DFT results

ZnCd3Hg2O6 (Cm, no. 8)
functional: HSE06 hybrid DFT
remark: doubtful: the cell and its end members may not have kept one structure
E_mix (ref. Cd2HgO3 and Zn2HgO3, both R-3m): 20.08 meV atom⁻¹